{"compound": "(010)-oriented HfZrNiP surface", "space_group": "P2₁/m, monoclinic", "system": "slab thickness = 5.4 Å", "method": "PET-OMat-S (machine-learned potential)", "γ_surf [J m⁻²]": 1.98}